compound, space group, system, functional, remark, result
Al3In2P4Sb, Cm, -, DFT (PBEsol), doubtful, directionally averaged hole effective mass (harmonic mean) 0.241 m₀
Nb2O12Y5, C2/m, (001) in-plane biaxial strain of +2%, r2SCAN meta-GGA, -, volume per atom 14 Å3/atom
Ba2O8Si3, P21, (001) in-plane biaxial strain of -1.5%, GW (G0W0 from PBEsol), -, calculated energy gap 6.8 eV
Al3Mn5, I4/mcm, -, MACE-MPA-0 (machine-learned potential), -, lowest optical phonon frequency at Γ (imaginary shown as negative) -80.04 cm^-1
CsKSe, P4/nmm, -, DFT (PBEsol), -, volume per atom 38 Å3/atom
YFeO3, Imma, -, BEEF-vdW, -, net magnetization 0.8 Bohr magnetons per atom
rhombohedral KNbO3, R3m, "[11-20], [1-100] shear strain component = +0.75%", DFT-LDA, -, energy difference ΔE with respect to the unstrained lattice 0.200 meV/atom; shear component of the stress tensor 0.638 GPa
AgCuGa2O4, P-6m2, -, DFT-LDA, -, volume per atom 11 Å3/atom